First-principles data

We ran an optimally tuned hybrid with spin-orbit coupling on Cs3Sb2I6Cl3 in P-3m1 and found that its calculated band gap is 2.7 eV.

We ran r²SCAN on Zr2Ti4Ag3 in I4/mmm and found that its shear modulus is 45 GPa and its Young's modulus is 119 GPa.

When Sr2AsF in P21/c is calculated with r²SCAN, the formation energy is -2.4 eV/atom.

When CsBaYF6 in R3 is calculated with HSE, the calculated least direct gap is 8.15 eV, the density is 3.07 g/cm³ and the energy above competing phases is 80 meV/atom.

We ran r2SCAN+rVV10 on Ba2ZnCl6 in P21/c and found that its formation energy is -2.5 eV/atom.

When CdXe2Br2 in P-3m1 is calculated with HSE, the calculated band gap is 4.5 eV.

When AlSCl in P3m1 is calculated with r2SCAN+rVV10, the lowest optical vibration at Γ is 79 cm⁻¹ and the highest vibration at Γ, with the longitudinal shift is 618 cm⁻¹.

We ran PBEsol+DMFT at 600 K on LiCoN in Pnma (double counting: following, kelvin: 600) and found that its magnetic ions' share of the states at the poorer edge of the gap by DMFT, taken as 0 if there is no gap or a wide band sets it is 0.0 %.

We ran r²SCAN on cubic antiperovskite Sr3SiO in Pm-3m (no spin) and found that its shear modulus is 42 GPa and its Young's modulus is 100 GPa.

When Ni5SnSi3P in Cmc21 is calculated with r²SCAN, the volume is 13 Å³/atom.

We ran GGA-PBEsol on PtAs2 in Pa-3 and found that its calculated band gap is 0.2 eV. Experimentally, it has a band gap of 0.5 eV (polycrystal, thermal gap, approximate, sintered sample, resistivity vs temperature).

When MnTaO3F in Cc is calculated with r2SCAN+U, the density is 6.87 g/cm³ and the energy above competing phases is 34 meV/atom.